## amorphous SiO2 with 4.1 OH per nm², reaction O-H* + MoCl5 → O-MoCl4* + HCl at a full inhibitor layer of pinacolborane (bound by HBpin + H* → BC6H12O2* + H2; 2.8 per nm²), 1.45 nm² cell, gas at 10 Pa
transition-state theory on rev-vdW-DF2//r²SCAN+rVV10 results
remark: not checked against measurements; one patch of a glass that a learned potential made; the reference layer relaxed to a lower form; the slab has a lower form; with estimated vibrations
log10 of the surface reaction rate constant relative to the adsorbed state, k in s⁻¹, T = 400 °C: -6.4